Simulation summary

OH⁻ + N(CH3)4⁺ cleavage of the B-O bond, borosilicate glass cluster model BF2-OSi(OH)3, in water, associative reaction path, 1 M etchant as a preformed complex, 3 added explicit waters by ωB97M-V/C-PCM//B3LYP-D4 (remark: this method missed its lab check) -> Gibbs energy of the reactant complex relative to the separated reactants (25 °C) -40.5 kJ/mol, Gibbs energy of the first intermediate relative to the separated reactants (adduct, 25 °C) -131.3 kJ/mol, Gibbs energy of the second transition state relative to the separated reactants (3 H transfers, 25 °C) -7.2 kJ/mol, Gibbs energy of the second intermediate relative to the separated reactants (adduct, 25 °C) -26.0 kJ/mol, Gibbs energy of the third transition state relative to the separated reactants (B-O breaks, 25 °C) -30.1 kJ/mol, Gibbs energy of the product complex relative to the separated reactants (25 °C) -122.6 kJ/mol
HF-induced Si–O bond scission in Si(CH3)(OH)2–OSiH3 (low-k OSG cluster model) in water, extra explicit waters: 2, etchant: 1 M, mechanism: associative by DLPNO-CCSD(T)/CBS//B3LYP-D4 plus ωB97M-V/SMD solvation (remark: this method missed its lab check) -> Gibbs energy of the reactant complex relative to the separated reactants (25 °C) 25.8 kJ/mol, Gibbs energy of the first transition state relative to the separated reactants (Si-F forms and 2 H transfers, 25 °C) 79.6 kJ/mol, Gibbs energy of the first intermediate relative to the separated reactants (adduct, 25 °C) 75.3 kJ/mol, Gibbs energy of the second transition state relative to the separated reactants (2 H transfers, 25 °C) 78.0 kJ/mol, Gibbs energy of the second intermediate relative to the separated reactants (adduct, 25 °C) 49.9 kJ/mol, Gibbs energy of the product complex relative to the separated reactants (25 °C) 12.0 kJ/mol
cleavage of the Hf–O bond by H3PO4 in water for the Hf(OH)3-OHf(OH)3 cluster model of HfO2, 4 added explicit waters, c(etchant) = 1 mol/L, via initial addition of the new group to the metal by PBE0-D3(BJ)/SMD//B3LYP-D4 (remark: this method missed its lab check; includes the metal's uptake of water; the metal may hold too few waters; forms with a further bridge, which can be much lower, were left out) -> Gibbs energy of the reactant complex relative to the separated reactants (25 °C) -126.2 kJ/mol, Gibbs energy of the first transition state relative to the separated reactants (Hf-O forms, 25 °C) -80.6 kJ/mol, Gibbs energy of the first intermediate relative to the separated reactants (with the bond whole and a new group other than water on the metal, 25 °C) -139.5 kJ/mol, Gibbs energy of the second intermediate relative to the separated reactants (with the bond whole and a new group other than water on the metal, 25 °C) -96.6 kJ/mol, Gibbs energy of the third transition state relative to the separated reactants (Hf-O breaks, 25 °C) -92.2 kJ/mol, Gibbs energy of the product complex relative to the separated reactants (25 °C) -119.7 kJ/mol
aqueous-phase hydrolysis of the Ge-O linkage by water in the Ge(OH)3-OGe(OH)3 cluster representing GeO2, 1 M etchant, no further explicit water, direct path not via an adduct by LC-ωPBE-D3(BJ)/SMD//B3LYP-D4 (remark: this method missed its lab check) -> Gibbs energy of the reactant complex relative to the separated reactants (25 °C) 9.3 kJ/mol, Gibbs energy of the transition state relative to the separated reactants (Ge-O forms, Ge-O breaks and H transfer, 25 °C) 108.0 kJ/mol, Gibbs energy of the product complex relative to the separated reactants (25 °C) 17.5 kJ/mol
Si-Si bond oxidation by H2SO5 in water (silicon cluster model SiH2(OH)-SiH3), 1 mol dm⁻³ preassociated etchant, 3 further water molecules treated explicitly, oxidation in more than one elementary step by ωB97M-V/C-PCM//B3LYP-D4 (remark: this method missed its lab check) -> Gibbs energy of the reactant complex relative to the separated reactants (25 °C) 18.2 kJ/mol, Gibbs energy of the first transition state relative to the separated reactants (Si-O forms and H transfer, 25 °C) 60.5 kJ/mol, Gibbs energy of the intermediate relative to the separated reactants (adduct, 25 °C) 53.4 kJ/mol, Gibbs energy of the second transition state relative to the separated reactants (Si-O forms, Si-Si breaks, O-O breaks and 2 H transfers, 25 °C) 97.4 kJ/mol, Gibbs energy of the product complex relative to the separated reactants (25 °C) -526.4 kJ/mol
aqueous cleavage of the Si-Si bond of SiH-Si at a corner of a ten-atom cage cut from silicon and capped with H, as on a (111) face (a cluster model of silicon) by water (helped by NH3), extra explicit H2O: 3, etchant: 1 mol/L, pathway: direct, no adduct by r²SCAN-D4/SMD//B3LYP-D4 (remark: this method missed its lab check) -> Gibbs energy of the reactant complex relative to the separated reactants (25 °C) 26.0 kJ/mol, Gibbs energy of the first transition state relative to the separated reactants (Si-O forms, Si-Si breaks and H transfer, 25 °C) 73.7 kJ/mol, Gibbs energy of the intermediate relative to the separated reactants (with the bond broken and a new group on the center, 25 °C) 69.6 kJ/mol, Gibbs energy of the second transition state relative to the separated reactants (H transfer, 25 °C) 70.9 kJ/mol, Gibbs energy of the product complex relative to the separated reactants (25 °C) -12.9 kJ/mol
aqueous HF + HCl etch step that breaks the Si-O bond of the SiO2 model cluster Si(OSiH3)(OH)F-OSiH3, associative reaction path, 1 M etchant as a preformed complex, 3 added explicit waters by PBE0-D3(BJ)/SMD//B3LYP-D4 (remark: this method missed its lab check) -> Gibbs energy of the reactant complex relative to the separated reactants (25 °C) 17.1 kJ/mol, Gibbs energy of the first transition state relative to the separated reactants (Si-F forms and H transfer, 25 °C) 56.2 kJ/mol, Gibbs energy of the first intermediate relative to the separated reactants (adduct, 25 °C) 45.6 kJ/mol, Gibbs energy of the second intermediate relative to the separated reactants (adduct, 25 °C) 38.6 kJ/mol, Gibbs energy of the third transition state relative to the separated reactants (Si-O breaks, 25 °C) 45.1 kJ/mol, Gibbs energy of the product complex relative to the separated reactants (25 °C) 13.8 kJ/mol
splitting of the silicon model compound Si(SiH3)F2-SiH3 at the Si-Si bond by the F⁻ anion in water, 1 extra explicit H2O, 1 M etchant, associative mechanism by r²SCAN-D4/SMD//B3LYP-D4 (remark: this method missed its lab check; with so few waters the separated reactants lie too high, so the etchant seems too reactive) -> Gibbs energy of the reactant complex relative to the separated reactants (25 °C) 25.9 kJ/mol, Gibbs energy of the first intermediate relative to the separated reactants (adduct, 25 °C) -54.8 kJ/mol, Gibbs energy of the second intermediate relative to the separated reactants (with the bond broken and a new group on the center, 25 °C) 6.3 kJ/mol, Gibbs energy of the product complex relative to the separated reactants (25 °C) -160.8 kJ/mol
aqueous cleavage of the Si-O bond of Si(C2H5)(CH3)2-OSiH3 (a cluster model of a silylated oxide or low-k film) by HF, extra explicit H2O: 3, etchant: 1 mol/L, pathway: direct, no adduct by ωB97M-V/C-PCM//B3LYP-D4 (remark: this method missed its lab check) -> Gibbs energy of the reactant complex relative to the separated reactants (25 °C) 31.3 kJ/mol, Gibbs energy of the transition state relative to the separated reactants (Si-F forms, Si-O breaks and 4 H transfers, 25 °C) 119.5 kJ/mol, Gibbs energy of the product complex relative to the separated reactants (25 °C) 24.7 kJ/mol
aqueous cleavage of the Si-N bond of SiCl(OH)2-NHSiH3 (a cluster model of nitride with leftover Cl) by H2PO4⁻, extra explicit waters: 3, etchant: 1 M, mechanism: associative by r²SCAN-D4/SMD//B3LYP-D4 (remark: this method missed its lab check) -> Gibbs energy of the reactant complex relative to the separated reactants (25 °C) 1.5 kJ/mol, Gibbs energy of the first transition state relative to the separated reactants (Si-O forms, 25 °C) 15.2 kJ/mol, Gibbs energy of the first intermediate relative to the separated reactants (adduct, 25 °C) 0.5 kJ/mol, Gibbs energy of the second transition state relative to the separated reactants (H transfer, 25 °C) 17.1 kJ/mol, Gibbs energy of the second intermediate relative to the separated reactants (adduct, 25 °C) -12.9 kJ/mol, Gibbs energy of the third transition state relative to the separated reactants (Si-N breaks, 25 °C) 4.2 kJ/mol
breaking of the silicon–silicon bond in SiH(SiH3)(OH)-SiH3 (a molecular model of silicon) by the F⁻ anion with the NH4⁺ cation in water, associative reaction path, 1 M etchant as a preformed complex, 3 added explicit waters by ωB97M-V/SMD//B3LYP-D4 (remark: this method missed its lab check) -> Gibbs energy of the reactant complex relative to the separated reactants (25 °C) 17.5 kJ/mol, Gibbs energy of the first transition state relative to the separated reactants (Si-F forms, 25 °C) 38.1 kJ/mol, Gibbs energy of the first intermediate relative to the separated reactants (adduct, 25 °C) 26.9 kJ/mol, Gibbs energy of the second transition state relative to the separated reactants (Si-Si breaks, 25 °C) 59.5 kJ/mol, Gibbs energy of the second intermediate relative to the separated reactants (with the bond broken and a new group on the center, 25 °C) 47.8 kJ/mol, Gibbs energy of the third transition state relative to the separated reactants (H transfer, 25 °C) 47.8 kJ/mol
aqueous cleavage of the Si-O bond of Si(CH3)2-O in the ring Si(CH3)2O(SiH2O) (a cluster model of a low-k organosilicate) by acid hydrolysis with H3O⁺, extra explicit waters: 3, etchant: 1 M, mechanism: associative by ωB97M-V/C-PCM//B3LYP-D4 (remark: this method missed its lab check; probably too high, as the hydronium must stay beside the bond) -> Gibbs energy of the reactant complex relative to the separated reactants (25 °C) 41.0 kJ/mol, Gibbs energy of the first transition state relative to the separated reactants (Si-O forms, 25 °C) 48.3 kJ/mol, Gibbs energy of the intermediate relative to the separated reactants (adduct, 25 °C) 51.9 kJ/mol, Gibbs energy of the second transition state relative to the separated reactants (Si-O breaks and H transfer, 25 °C) 51.3 kJ/mol, Gibbs energy of the product complex relative to the separated reactants (25 °C) -53.8 kJ/mol
Sn–O bond cleavage in Sn(OH)3-OSn(OH)2CH3 (tin-oxo photoresist cluster model) by HF in aqueous solution, 3 added explicit waters, c(etchant) = 1 mol/L, via initial addition of the new group to the metal by PBE0-D3(BJ)/SMD//B3LYP-D4 (remark: this method missed its lab check; includes the metal's uptake of water; the metal may hold too few waters; forms with a further bridge, which can be much lower, were left out) -> Gibbs energy of the reactant complex relative to the separated reactants (25 °C) -38.0 kJ/mol, Gibbs energy of the first transition state relative to the separated reactants (Sn-F forms and H transfer, 25 °C) -1.4 kJ/mol, Gibbs energy of the intermediate relative to the separated reactants (with the bond whole and a new group other than water on the metal, 25 °C) -59.9 kJ/mol, Gibbs energy of the second transition state relative to the separated reactants (Sn-O breaks, 25 °C) -26.5 kJ/mol, Gibbs energy of the product complex relative to the separated reactants (25 °C) -48.9 kJ/mol
Si-Si scission by HF2⁻(aq) (Si model cluster: SiH2(SiH3)-SiH3), no extra explicit waters, [etchant] = 1 mol/L, by an associative mechanism by PBE0-D3(BJ)/SMD//B3LYP-D4 (remark: this method missed its lab check; with so few waters the separated reactants lie too high, so the etchant seems too reactive) -> Gibbs energy of the reactant complex relative to the separated reactants (25 °C) 29.9 kJ/mol, Gibbs energy of the first transition state relative to the separated reactants (Si-F forms, 25 °C) 76.8 kJ/mol, Gibbs energy of the first intermediate relative to the separated reactants (adduct, 25 °C) 52.7 kJ/mol, Gibbs energy of the second intermediate relative to the separated reactants (with the bond broken and a new group on the center, 25 °C) 82.2 kJ/mol, Gibbs energy of the product complex relative to the separated reactants (25 °C) -48.4 kJ/mol
aqueous Ti–N bond cleavage by HF and H3O⁺ in the TiF3-NHTi(OH)3 cluster model of an oxidized titanium nitride surface, route starting with metal binding of the new group, in 1 M pre-associated etchant with 3 extra explicit solvent waters by r²SCAN-D4/SMD//B3LYP-D4 (remark: this method missed its lab check; includes the metal's uptake of water; the metal may hold too few waters; forms with a further bridge, which can be much lower, were left out) -> Gibbs energy of the reactant complex relative to the separated reactants (25 °C) -76.6 kJ/mol, Gibbs energy of the first transition state relative to the separated reactants (Ti-F forms, 25 °C) -61.9 kJ/mol, Gibbs energy of the first intermediate relative to the separated reactants (with the bond whole and a new group other than water on the metal, 25 °C) -72.0 kJ/mol, Gibbs energy of the second intermediate relative to the separated reactants (with the bond whole and a new group other than water on the metal, 25 °C) -116.5 kJ/mol, Gibbs energy of the third transition state relative to the separated reactants (Ti-N breaks and H transfer, 25 °C) -84.0 kJ/mol, Gibbs energy of the product complex relative to the separated reactants (25 °C) -203.2 kJ/mol
aqueous cleavage of the Ga-O bond of Ga(OH)2(H2O)-OSn(OH)3 (a cluster model of an oxide of In, Ga, Zn or Sn, such as IGZO or ITO) by H2O2 (keeping its O-O bond), 3 added explicit waters, c(etchant) = 1 mol/L, via initial addition of the new group to the metal by r²SCAN-D4/SMD//B3LYP-D4 (remark: this method missed its lab check; includes the metal's uptake of water; the metal may hold too few waters; forms with a further bridge, which can be much lower, were left out) -> Gibbs energy of the reactant complex relative to the separated reactants (25 °C) -80.4 kJ/mol, Gibbs energy of the first transition state relative to the separated reactants (Ga-O forms and H transfer, 25 °C) -64.4 kJ/mol, Gibbs energy of the second transition state relative to the separated reactants (Ga-O breaks, 25 °C) -38.9 kJ/mol, Gibbs energy of the product complex relative to the separated reactants (25 °C) -59.0 kJ/mol
bond-cleaving attack of water, assisted by NH3, on the Si–N bond of the SiON cluster model Si(OSiH3)3-NHSiH3 in the aqueous phase, extra explicit waters: 3, etchant: 1 M, mechanism: associative by r²SCAN-D4/SMD//B3LYP-D4 (remark: this method missed its lab check) -> Gibbs energy of the reactant complex relative to the separated reactants (25 °C) 30.0 kJ/mol, Gibbs energy of the first transition state relative to the separated reactants (Si-O forms, 25 °C) 49.9 kJ/mol, Gibbs energy of the first intermediate relative to the separated reactants (adduct, 25 °C) 45.3 kJ/mol, Gibbs energy of the second intermediate relative to the separated reactants (adduct, 25 °C) 24.9 kJ/mol, Gibbs energy of the third transition state relative to the separated reactants (H transfer, 25 °C) 49.2 kJ/mol, Gibbs energy of the third intermediate relative to the separated reactants (adduct, 25 °C) 23.0 kJ/mol
the aqueous cleavage of the Si-Ge bond of Si(GeH3)(OH)F-GeH3 (a cluster model of SiGe) by water, 3 further explicit waters, in pure water, associative path by ωB97M-V/C-PCM//B3LYP-D4 (remark: this method missed its lab check) -> Gibbs energy of the reactant complex relative to the separated reactants (25 °C) 17.9 kJ/mol, Gibbs energy of the first transition state relative to the separated reactants (Si-O forms and 2 H transfers, 25 °C) 66.3 kJ/mol, Gibbs energy of the first intermediate relative to the separated reactants (adduct, 25 °C) 65.0 kJ/mol, Gibbs energy of the second transition state relative to the separated reactants (Si-Ge breaks, 25 °C) 78.4 kJ/mol, Gibbs energy of the second intermediate relative to the separated reactants (with the bond broken and a new group on the center, 25 °C) 52.2 kJ/mol, Gibbs energy of the third transition state relative to the separated reactants (2 H transfers, 25 °C) 53.2 kJ/mol
the aqueous cleavage of the Si-Si bond of SiH(NH2)2-SiH3 (a cluster model of silicon-rich nitride) by F⁻, 3 further explicit waters, etchant at 1 mol/L, associative path by ωB97M-V/C-PCM//B3LYP-D4 (remark: this method missed its lab check) -> Gibbs energy of the reactant complex relative to the separated reactants (25 °C) 40.9 kJ/mol, Gibbs energy of the first transition state relative to the separated reactants (Si-F forms, 25 °C) 42.5 kJ/mol, Gibbs energy of the first intermediate relative to the separated reactants (adduct, 25 °C) 30.5 kJ/mol, Gibbs energy of the second transition state relative to the separated reactants (Si-Si breaks, 25 °C) 51.5 kJ/mol, Gibbs energy of the second intermediate relative to the separated reactants (with the bond broken and a new group on the center, 25 °C) 29.7 kJ/mol, Gibbs energy of the third transition state relative to the separated reactants (H transfer, 25 °C) 51.4 kJ/mol
aqueous scission of the silicon–germanium bond in SiH2(GeH3)-GeH3 (a molecular model for SiGe) by HF in the presence of H3O⁺, associative reaction path, 1 M etchant as a preformed complex, 3 added explicit waters by LC-ωPBE-D3(BJ)/SMD//B3LYP-D4 (remark: this method missed its lab check) -> Gibbs energy of the reactant complex relative to the separated reactants (25 °C) 25.4 kJ/mol, Gibbs energy of the first intermediate relative to the separated reactants (adduct, 25 °C) 119.4 kJ/mol, Gibbs energy of the second intermediate relative to the separated reactants (with the bond broken and a new group on the center, 25 °C) 153.3 kJ/mol, Gibbs energy of the product complex relative to the separated reactants (25 °C) -29.4 kJ/mol
the aqueous cleavage of the Si-Si bond of Si(SiH3)(OH)2-SiH3 (a cluster model of silicon) by HF2⁻, 6 further explicit waters, etchant at 1 mol/L, associative path by PBE0-D3(BJ)/SMD//B3LYP-D4 (remark: this method missed its lab check) -> Gibbs energy of the reactant complex relative to the separated reactants (25 °C) 8.6 kJ/mol, Gibbs energy of the first transition state relative to the separated reactants (Si-F forms, 25 °C) 45.7 kJ/mol, Gibbs energy of the first intermediate relative to the separated reactants (adduct, 25 °C) 35.8 kJ/mol, Gibbs energy of the second transition state relative to the separated reactants (Si-Si breaks, 25 °C) 56.5 kJ/mol, Gibbs energy of the second intermediate relative to the separated reactants (with the bond broken and a new group on the center, 25 °C) 34.2 kJ/mol, Gibbs energy of the third transition state relative to the separated reactants (H transfer, 25 °C) 32.7 kJ/mol
the aqueous cleavage of the Ga-N bond of GaCl2(H2O)-NHGa(OH)2(H2O) (a cluster model of GaN) by OH⁻, 3 further explicit waters, etchant at 1 mol/L, hydrolysis by LC-ωPBE-D3(BJ)/SMD//B3LYP-D4 (remark: this method missed its lab check; includes the metal's uptake of water; the metal may hold too few waters; forms with a further bridge, which can be much lower, were left out) -> Gibbs energy of the reactant complex relative to the separated reactants (25 °C) -50.7 kJ/mol, Gibbs energy of the transition state relative to the separated reactants (Ga-N breaks, 25 °C) 13.9 kJ/mol, Gibbs energy of the product complex relative to the separated reactants (25 °C) -59.6 kJ/mol
the aqueous oxidation of the Si-Si bond of Si(OH)3-SiH2OH (a cluster model of silicon) by peracetic acid, 3 further explicit waters, etchant at 1 mol/L, multistep oxidation by ωB97M-V/C-PCM//B3LYP-D4 (remark: this method missed its lab check) -> Gibbs energy of the reactant complex relative to the separated reactants (25 °C) 14.5 kJ/mol, Gibbs energy of the first transition state relative to the separated reactants (Si-O forms, 25 °C) 98.2 kJ/mol, Gibbs energy of the intermediate relative to the separated reactants (with the bond whole, 25 °C) 55.7 kJ/mol, Gibbs energy of the second transition state relative to the separated reactants (Si-O forms, Si-Si breaks and O-O breaks, 25 °C) 73.5 kJ/mol, Gibbs energy of the product complex relative to the separated reactants (25 °C) -574.9 kJ/mol
ZrF3-OSi(OH)3 + OH⁻ reaction in water (Zr–O bond breaking, Zr silicate cluster model), 3 extra explicit H2O, [etchant] = 1 M, hydrolysis pathway by ωB97M-V/C-PCM//B3LYP-D4 (remark: this method missed its lab check; includes the metal's uptake of water; the metal may hold too few waters; forms with a further bridge, which can be much lower, were left out) -> Gibbs energy of the reactant complex relative to the separated reactants (25 °C) -181.7 kJ/mol, Gibbs energy of the transition state relative to the separated reactants (Zr-O breaks, 25 °C) -118.6 kJ/mol, Gibbs energy of the product complex relative to the separated reactants (25 °C) -157.3 kJ/mol